When the isolated neutral P–Lu diatomic system (lowest state found, impact parameter b = 0, vs. E_cm) is calculated with scalar-relativistic MP2 (remark: not checked against measurements), the turning-point distance for a collision energy of 1000 eV is 0.566 Å.
When the aqueous conversion of H₃PO₄ and SiH(OH)₂(NHSiH₃) into SiH₃(NH₂) and P(O)(OH)₂(OSiH(OH)₂) (1 M undissociated species in pure water, implicit solvent only) is calculated with r²SCAN-D4/SMD//B3LYP-D4 (remark: checked against only a few measurements), the Gibbs free energy of reaction at 25 °C is -31.1 kJ mol⁻¹.
When wurtzite AlN with hafnium substituted on 6.25% of cation sites and a compensating cation-vacancy concentration of 2.08% of cation sites ((0001) growth plane, +2% biaxial strain, one quasi-random Al₄₄Hf₃N₄₈ simulation cell, free of domain walls) is calculated with r2SCAN meta-GGA (remark: not checked against measurements), the piezoelectric stress coefficient e33 is 2.15 C/m², the piezoelectric stress coefficient e31 is -0.45 C/m², the piezoelectric stress coefficient e15 is -0.17 C/m² and the effective thin-film piezoelectric coefficient e31,f is -1.29 C/m².
We ran HSE06 on r²SCAN geometries on an O atom (bonded to 1 In and 2 Zn; 3.68 Å from the defect) at interstitial H (charge -1; as a hydroxyl; nearest metals Zn at 2.5 Å, In at 2.6 Å, In at 2.7 Å, Zn at 2.8 Å and In at 2.8 Å) in amorphous oxide of In and Zn in the atomic ratio 1:1 (remark: such values missed their lab check; a learned potential made the glass; it may ionize in a larger cell; metals trap two of the electrons, and in HSE06 such forms are almost never as stable as charge +1; includes a lasting rearrangement of the glass) and found that its ¹⁷O QCC (C_Q) is 4.30 MHz.
We ran r²SCAN+rVV10 on a pseudomorphic Co overlayer on Os(0001) (2-ML overlayer) and found that its Φ is 4.36 eV, its minimum first-layer–substrate Os distance is 2.58 Å, its Bader charge q per atom, first atomic layer is 0.13 e, its size of the outermost atomic layer's Hirshfeld spin moment, per atom is 1.99 μB and its ε_d − E_F (top layer) is -1.76 eV.
When the reaction O-H* + Si2H6 → O-SiH3* + SiH4 on methylated amorphous SiO₂ with 2.8 Si-CH₃/nm² and 1.4 OH/nm² (model of SiOCH) (surface cell area 1.45 nm²) is calculated with HSE06-D3(BJ)//r²SCAN+rVV10 (remark: not checked against measurements; one patch of a glass that a learned potential made; the slab may have a lower form), the ΔE, separated reactants → adsorbed products is -1.24 eV, the reaction energy including product desorption, relative to the separated reactants is -1.07 eV and the by-product desorption energy is 0.16 eV.
When H adatom on the Si-terminated (110) surface of Mo₃Si is calculated with r²SCAN+rVV10//rev-vdW-DF2 (remark: the same calculation in rev-vdW-DF2 missed its lab check), the formation energy E_f with respect to gaseous H₂ is -0.14 eV.
We ran ωB97M-V//ωB97X-D3(BJ) on the gas-phase dissociation Ta(NEtMe)⁺ (rearranged) → Ta⁺ + NEtMe (remark: not checked against measurements; a ground state's spin is unsure; an atom's spin-orbit lowering may be too small) and found that its ΔE of dissociation at 0 K is 4.52 eV.
We ran harmonic transition-state theory on r²SCAN+rVV10//rev-vdW-DF2 on the reaction CH2CHCHC* → CHCHCHC* + H* on Al/Ir-terminated IrAl(110) (remark: the same calculation in rev-vdW-DF2 missed its lab check on barriers) and found that its log10(k_1/s⁻¹), forward step, T = 200 °C is 6.4, its log10(k_1/s⁻¹), forward step, T = 300 °C is 7.6, its log10(k_1/s⁻¹), forward step, T = 400 °C is 8.5 and its base-10 logarithm of the per-site reverse rate constant in s⁻¹ at 300 °C and unit coverages is 5.7.
When the gas-phase dissociative ionization e⁻ + Ni(iPr-amd) → Ni + iPr-amd⁺ (rearranged) + 2 e⁻ (iPr-amd: N,N'-diisopropylacetamidinato) is calculated with PBE0-D3(BJ)//ωB97X-D3(BJ) (remark: not checked against measurements), the thermochemical reaction threshold ΔE(0 K) is 8.70 eV.
When an extra Rh atom in amorphous Ru50Ta50 (relaxed from the largest voids, mean over sites) is calculated with RPBE on r²SCAN geometries (remark: not checked against measurements; a learned potential made the glass), the heat of solution relative to bulk Rh is -0.17 eV.
When O-site N (N_O) in monoclinic hafnium oxide (3-coordinate O site, mean O–Hf bond length 2.08 Å, spin-only moments 1 μB (charge +4) and 0 μB (charge +3), charge +4 in a higher-lying local minimum) is calculated with DD-r²SCAN (remark: it has rearranged away from the named sites; one charge is never the lowest (negative U); such barriers missed their lab check, and real ones can be far lower), the Marcus barrier for electron capture in charge state +4 is 2.14 eV.
We ran harmonic transition-state theory on rev-vdW-DF2 on the reaction CH3C(CH2)CHC(CH2)(CH3)O* → dmpd* + O* on Ru(10-15) (dmpd: 2,4-dimethylpentadienyl) (remark: this method missed its lab check on barriers) and found that its log10(k_1/s⁻¹), forward step, T = 200 °C is 7.1, its log10(k_1/s⁻¹), forward step, T = 300 °C is 8.2, its log10(k_1/s⁻¹), forward step, T = 400 °C is 9.0 and its base-10 logarithm of the per-site reverse rate constant in s⁻¹ at 300 °C and unit coverages is -8.5.
When the reaction MoOF4 → MoOF3* + F* on amorphous Ta₂O₅ surface with an OH density of 4.7 nm⁻² (surface cell area 1.27 nm²) is calculated with optB88-vdW//r²SCAN+rVV10 (remark: not checked against measurements; one patch of a glass that a learned potential made; the slab has a lower form), the ΔE, separated reactants → adsorbed products is -1.19 eV.
We ran PBE0-D3(BJ)//ωB97X-D3(BJ) on the gas-phase electron-impact dissociative ionization e + AlCl₂(NH₃) → AlCl(NH₃)⁺ + Cl + 2e (remark: not checked against measurements) and found that its thermochemical reaction threshold ΔE(0 K) is 10.93 eV.
When As substituting for Si at the Σ9 (221)[1-10] symmetric tilt grain boundary in fluorite CoSi2 (solute at the Si site with the most free volume, 1 atom per 1.27 nm²) is calculated with r2SCAN meta-GGA (remark: not checked against measurements), the solute binding energy relative to a substitutional site in bulk CoSi₂, negative if bound is -0.17 eV.
When In-site P (P_In) in hexagonal indium nitride (charge +2, defect conc. 1E20 cm-3, w/o free-carrier scattering) is calculated with HSE06 (partly with r²SCAN force constants) + T-matrix and Boltzmann transport (remark: the same calculation in r2SCAN missed its lab check on dopants that give free carriers; the defect's scattering is probably a little low), the average phonon-defect scattering rate at 0.5 THz is 0.014 ns⁻¹, the average phonon-defect scattering rate at 1 THz is 0.23 ns⁻¹, the average phonon-defect scattering rate at 1.5 THz is 1.4 ns⁻¹, the average phonon-defect scattering rate at 2 THz is 6.1 ns⁻¹, the average phonon-defect scattering rate at 3 THz is 64 ns⁻¹ and the average phonon-defect scattering rate at 4 THz is 86 ns⁻¹.
When silicon (Si) (space group Fd3̄m, no. 227) ((111) equi-biaxial tensile straining with free Poisson relaxation perpendicular to the plane) is calculated with r2SCAN meta-GGA, the E_strain at 0.8% biaxial strain is 1.9 meV atom⁻¹, the E_strain at 2% biaxial strain is 11.3 meV atom⁻¹, the E_strain at 4% biaxial strain is 43.3 meV atom⁻¹, the E_strain at 6% biaxial strain is 93.2 meV atom⁻¹, the E_strain at 8% biaxial strain is 158.4 meV atom⁻¹ and the E_strain at 10% biaxial strain is 236.0 meV atom⁻¹.
We ran r2SCAN meta-GGA on N-doped Σ5 (210)[001] symmetric tilt grain boundary in fcc Ir (interstitial segregant, 6.05 atoms/nm² of boundary) and found that its d_min(N-Ir) is 1.94 Å, its Bader-analysis charge state of the nitrogen solute (negative = electrons gained) is -0.87 e and its normal expansion relative to the clean grain boundary is 0.16 Å.
We ran DFT (PBEsol) on In-doped wurtzite AlN with In on 33.3% of cation sites ((0001)-oriented film at +3% biaxial strain, single Al₃₂In₁₆N₄₈ special quasirandom structure) (remark: the same calculation in r2SCAN+rVV10 missed its lab check) and found that its basal-plane high-frequency permittivity ε_∞,11, 3 ∥ c is 5.66 and its high-frequency relative permittivity ε_∞ along c is 5.88.
We ran LAK on r²SCAN geometries on an In atom (bonded to 5 O; 2.63 Å from the defect) at an O vacancy (charge +2; the missing O was bonded to 2 In and 1 Zn; nearest metals In at 2.6 Å, In at 2.6 Å, Zn at 2.9 Å, Ga at 3.1 Å and In at 3.5 Å) in a-In–Ga–Zn–O with cation ratio In:Ga:Zn = 3:1:1 (remark: such values missed their lab check, which had only other elements; a learned potential made the glass; includes a lasting rearrangement of the glass) and found that its ¹¹⁵In nuclear quadrupole coupling constant (C_Q) is 409 MHz.
We ran ωB97M-V/SMD//B3LYP-D4 on the intermediate in the aqueous cleavage of the Ge-O bond of GeH2(GeH3)-OH (a cluster model of germanium) by HF (3 further explicit waters, etchant at 1 mol/L, associative path; at this point: adduct) and found that its Wiberg bond index (WBI) for the Ge-O bond to the departing group is 0.20, its IAO net charge q(Ge) of the central atom is 0.71 e, its q_IAO(leaving O) is -0.75 e and its Wiberg bond index of the newly formed Ge–F bond is 0.46.
When monoclinic (P21/c) Hf0.5Zr0.5O2 with Lu on 12.5% of the cation sites and Nb on 12.5% of the cation sites (stress-free, one quasi-random Hf12Zr12Lu4Nb4O64 cell) is calculated with DFT-LDA (remark: not checked against measurements), the energy referenced to the polar Pca21 structure is -34.1 meV per formula unit.
When the reaction N-H* + Hf(MeCp)2Me(OMe) → N-Hf(MeCp)2(OMe)* + CH4 (Hf(MeCp)2Me(OMe) = methoxo(methyl)bis(methylcyclopentadienyl)hafnium) at a full inhibitor layer of acetylacetone (enol) (bound by Hacac + NH2* → C5H7O2* + NH3; 3.4 per nm²), less one molecule per cell, on a-Si₃N₄ surface bearing 4.3 NH₂ groups and 4.3 NH groups per nm² (surface cell area 1.16 nm²) is calculated with r²SCAN+rVV10 (remark: an unconfirmed saddle; one patch of a glass that a learned potential made; the slab has a lower form), the Bader charge of the reacting N atom at the transition state is -1.71 e, the Bader charge of the reacting H atom at the transition state is 0.30 e, the Bader charge of the reacting Hf atom at the transition state is 2.30 e and the Bader charge of the reacting C atom at the transition state is -0.41 e.